## WHfTaC3 (Imm2)
r²SCAN results
ρ: 14.30 g/cm³
average nearest-neighbor distance: 2.220 angstrom
lattice parameter a: 3.158 angstrom
lattice parameter b: 4.484 angstrom
cell parameter along the c axis: 9.498 angstrom
mean bond length between the W site and its 6 nearest neighbours: 2.230 angstrom

## PtPd (P-6m2)
r²SCAN results
ρ: 16.51 g/cm³
average nearest-neighbor distance: 2.735 angstrom
lattice parameter a: 2.735 angstrom
cell parameter along the c axis: 4.680 angstrom
shortest distance between platinum and a neighbouring atom: 2.735 angstrom

## In4PBiSb2 (Amm2)
r²SCAN results
ρ: 5.847 g/cm³
average nearest-neighbor distance: 2.716 angstrom
lattice parameter a: 4.549 angstrom
lattice parameter b: 9.138 angstrom
cell parameter along the c axis: 12.88 angstrom
mean bond length between the Bi site and its 4 nearest neighbours: 2.862 angstrom

## Ga2AlP3 (Pmm2)
r²SCAN results
ρ: 3.525 g/cm³
average nearest-neighbor distance: 2.363 angstrom
lattice parameter a: 3.863 angstrom
lattice parameter b: 11.59 angstrom
cell parameter along the c axis: 5.457 angstrom
mean bond length between the P site and its 4 nearest neighbours: 2.365 angstrom

## Sr2PtZn (P4/mmm)
r²SCAN results
ρ: 6.778 g/cm³
average nearest-neighbor distance: 3.225 angstrom
lattice parameter a: 3.782 angstrom
cell parameter along the c axis: 7.463 angstrom
shortest distance between platinum and a neighbouring atom: 3.188 angstrom

## ZnGe (C2/m)
GGA-PBEsol results
ρ: 6.013 g/cm³
average nearest-neighbor distance: 2.470 angstrom
lattice parameter a: 8.023 angstrom
lattice parameter b: 3.814 angstrom
cell parameter along the c axis: 5.362 angstrom
cell angle beta (conventional cell): 111.7 °

## LaIr2Al2 (I4/mmm)
r²SCAN results
ρ: 10.04 g/cm³
average nearest-neighbor distance: 2.630 angstrom
lattice parameter a: 4.332 angstrom
cell parameter along the c axis: 10.17 angstrom
mean bond length between the Al site and its 5 nearest neighbours: 2.519 angstrom

## SrEuCu2As2 (P-3m1)
GGA-PBEsol results
ρ: 6.860 g/cm³
average nearest-neighbor distance: 2.661 angstrom
lattice parameter a: 4.170 angstrom
cell parameter along the c axis: 8.303 angstrom
mean bond length between the Eu site and its 12 nearest neighbours: 3.118 angstrom

## Cs2SnClBr5 (I4mm)
HSE results
ρ: 4.000 g/cm³
average nearest-neighbor distance: 2.870 angstrom
lattice parameter a: 7.826 angstrom
cell parameter along the c axis: 11.11 angstrom
mean bond length between the Sn site and its 6 nearest neighbours: 2.591 angstrom

## Ti2VC2Si (P63mc)
r²SCAN results
ρ: 4.822 g/cm³
average nearest-neighbor distance: 2.161 angstrom
lattice parameter a: 3.019 angstrom
cell parameter along the c axis: 17.35 angstrom
mean bond length between the V site and its 3 nearest neighbours: 2.033 angstrom

## Ti5Pt3 (Im-3m)
r²SCAN results
ρ: 10.96 g/cm³
average nearest-neighbor distance: 2.728 angstrom
lattice parameter a: 6.299 angstrom
mean bond length between the Pt site and its 8 nearest neighbours: 2.728 angstrom

## rock-salt YN (Fm-3m), +3% uniaxial strain along [001]
HSE results
ρ: 5.774 g/cm³
average nearest-neighbor distance: 2.426 angstrom
shortest center-to-vertex distance in the N coordination polyhedron: 2.426 angstrom
d_max from N to its first coordination shell: 2.514 angstrom
mean lateral strain ε_lat: -0.596 %
measured: unstrained YN (cubic, Fm-3m): density = 5.9 g/cm³ (theoretical (fully dense) density)

## KHCl2 (I4/mcm)
GGA-PBEsol results
ρ: 2.011 g/cm³
average nearest-neighbor distance: 1.976 angstrom
lattice parameter a: 6.839 angstrom
cell parameter along the c axis: 7.839 angstrom
average distance from the Cl site to its first coordination shell: 1.558 angstrom

## PbGeAs2 (I-42d)
GGA-PBEsol results
ρ: 7.056 g/cm³
average nearest-neighbor distance: 2.570 angstrom
lattice parameter a: 7.044 angstrom
cell parameter along the c axis: 8.151 angstrom
mean bond length between the Pb site and its 4 nearest neighbours: 2.992 angstrom

## Mg6Cu2AuBi3 (Immm)
r²SCAN results
ρ: 6.875 g/cm³
average nearest-neighbor distance: 2.825 angstrom
lattice parameter a: 4.150 angstrom
lattice parameter b: 8.042 angstrom
cell parameter along the c axis: 15.88 angstrom
mean bond length between the Mg site and its 8 nearest neighbours: 3.046 angstrom

## Ag2La2ON3 (Pm)
GGA-PBEsol results
ρ: 7.923 g/cm³
average nearest-neighbor distance: 2.269 angstrom
lattice parameter a: 5.722 angstrom
lattice parameter b: 3.422 angstrom
cell parameter along the c axis: 6.225 angstrom
cell angle beta (conventional cell): 108.5 °

## Ta3W2N5 (P-6m2)
GGA-PBEsol results
ρ: 15.65 g/cm³
average nearest-neighbor distance: 2.198 angstrom
lattice parameter a: 2.899 angstrom
cell parameter along the c axis: 14.29 angstrom
mean bond length between the W site and its 6 nearest neighbours: 2.189 angstrom

## FeIrCu2 (P4mm)
r²SCAN results
remark: not the ground state
ρ: 12.47 g/cm³
average nearest-neighbor distance: 2.540 angstrom
lattice parameter a: 2.675 angstrom
cell parameter along the c axis: 6.979 angstrom
mean bond length between the Ir site and its 12 nearest neighbours: 2.636 angstrom

## ScMgAlO4 (R3m)
r²SCAN results
ρ: 3.537 g/cm³
average nearest-neighbor distance: 1.927 angstrom
lattice parameter a: 3.240 angstrom
cell parameter along the c axis: 24.82 angstrom
mean bond length between the Mg site and its 4 nearest neighbours: 1.954 angstrom

## ZnCuO2 (P4/mmm)
r2SCAN+D3(BJ) results
ρ: 7.157 g/cm³
average nearest-neighbor distance: 2.100 angstrom
average distance between Zn and its 6 nearest neighbours: 2.106 angstrom
average distance between Cu and its 6 nearest neighbours: 2.106 angstrom

## BaSrCaS3 (C2/m)
r²SCAN results
ρ: 3.585 g/cm³
average nearest-neighbor distance: 2.972 angstrom
lattice parameter a: 22.31 angstrom
lattice parameter b: 4.278 angstrom
cell parameter along the c axis: 7.437 angstrom
cell angle beta (conventional cell): 109.5 °

## Pd3Al (P63/mmc)
r²SCAN results
ρ: 9.884 g/cm³
average nearest-neighbor distance: 2.696 angstrom
lattice parameter a: 5.541 angstrom
cell parameter along the c axis: 4.376 angstrom
mean bond length between the Pd site and its 12 nearest neighbours: 2.743 angstrom

## TiZrC2 (R-3m)
r²SCAN results
ρ: 5.828 g/cm³
average nearest-neighbor distance: 2.242 angstrom
lattice parameter a: 3.209 angstrom
cell parameter along the c axis: 15.63 angstrom
mean bond length between the Zr site and its 6 nearest neighbours: 2.313 angstrom

## YPdCd4 (F-43m)
r²SCAN results
ρ: 8.432 g/cm³

## ordered Na0.75Li0.25HS (P1)
GGA-PBEsol results
ρ: 1.450 g/cm³
average nearest-neighbor distance: 1.805 angstrom
lattice parameter a: 5.823 angstrom
average distance from the S site to its first coordination shell: 1.361 angstrom

## InAl3AsBi3 (R3m)
r²SCAN results
ρ: 5.972 g/cm³
average nearest-neighbor distance: 2.671 angstrom
lattice parameter a: 4.443 angstrom
cell parameter along the c axis: 43.81 angstrom
mean bond length between the Bi site and its 4 nearest neighbours: 2.773 angstrom

## cubic triniobium tin, under uniaxial strain of -1.6% in the [001] direction
r²SCAN results
ρ: 8.876 g/cm³
average nearest-neighbor distance: 2.689 angstrom
shortest center-to-vertex distance in the Nb coordination polyhedron: 2.599 angstrom
d_max from Nb to its first coordination shell: 3.271 angstrom
mean lateral strain ε_lat: 0.631 %
measured: unstrained Nb3Sn (Pm-3n): density = 8.92 g/cm³

## TiAuGa (F-43m)
r²SCAN results
ρ: 9.438 g/cm³
average nearest-neighbor distance: 2.619 angstrom
lattice parameter a: 6.049 angstrom
mean bond length between the Ti site and its 4 nearest neighbours: 2.619 angstrom

## HfTiTe6 (Pm)
r2SCAN+D3(BJ) results
ρ: 7.320 g/cm³
average nearest-neighbor distance: 2.842 angstrom
lattice parameter a: 5.909 angstrom
lattice parameter b: 3.832 angstrom
cell parameter along the c axis: 10.04 angstrom
cell angle beta (conventional cell): 98.04 °

## ordered Mg0.5Zn0.5O (P-4m2), under an applied pressure of 15 GPa
r²SCAN results
ρ: 4.943 g/cm³
average nearest-neighbor distance: 1.926 angstrom
shortest center-to-vertex distance in the O coordination polyhedron: 1.922 angstrom
d_max from O to its first coordination shell: 1.939 angstrom
change in cell volume: -13.47 %

## ordered CaSe0.5Te0.5 (P-6m2)
r²SCAN results
ρ: 3.304 g/cm³
average nearest-neighbor distance: 3.011 angstrom
lattice parameter a: 5.215 angstrom
cell parameter along the c axis: 6.117 angstrom
mean bond length between the Ca site and its 4 nearest neighbours: 3.023 angstrom

## Ca4SSe3 (P4/mmm)
r²SCAN results
ρ: 3.510 g/cm³
average nearest-neighbor distance: 2.904 angstrom
lattice parameter a: 4.157 angstrom
cell parameter along the c axis: 11.75 angstrom
mean bond length between the Ca site and its 6 nearest neighbours: 2.939 angstrom